First-principles data

Q: What does r2SCAN shifted to the HSE06 gap give for PbNa8O6 (space group R-3)?
A: The calculated onset–gap separation (E_onset − E_gap) is 0.05 eV, the lowest photon energy with direct absorption coefficient α_dir ≥ 10 μm⁻¹ is 3.22 eV, the direct absorption coefficient at 589 nm is 0.00 per μm and the ideal PCE at 0.5 μm absorber thickness (direct transitions only) is 7.3 %.

Task: estimate the r2SCAN shifted to the HSE06 gap result for CdPrSbO (space group P4/nmm) (remark: 4f levels left out).
Answer: calculated onset–gap separation (E_onset − E_gap) 0.86 eV, lowest photon energy with direct absorption coefficient α_dir ≥ 10 μm⁻¹ 2.34 eV, direct absorption coefficient at 589 nm 1.5 per μm and ideal PCE at 0.5 μm absorber thickness (direct transitions only) 11.2 %